- As2K2Sb in C2/m, #12: PBE enthalpy of formation -0.3 eV per atom
- BaRb3SbTe in P-6m2, #187: r²SCAN+rVV10 enthalpy of formation -1.1 eV per atom
- NaNiH2 in P4/mmm: r2SCAN enthalpy of formation -0.1 eV per atom
- NbO6Tc in P1, #1: vdW-DF-cx enthalpy of formation -1.9 eV per atom